Calculated properties

P substitution for Si at the Σ11 (113)[1-10] symmetric tilt GB in fluorite CoSi2, one impurity atom per 0.94 nm² | r2SCAN (remark: not checked against measurements) | impurity segregation energy at the most favourable site with respect to a substitutional lattice site in bulk CoSi2 (negative = exothermic): -0.26 eV
As_Si at the CoSi2(111) (Si-terminated)/TaN(0001) (WC-type, Ta-terminated) coincidence interface, substitution at the most compressed Si site, coverage one solute per 0.86 nm², 7 and 12 surface cells matched, relative rotation 10.9°, TaN strained -2.2% and -2.2% | r2SCAN (remark: not checked against measurements; an idealized interface, with no sites tried inside the TaN) | energy of the segregated solute minus that of the solute on a substitutional site in bulk CoSi2: 0.18 eV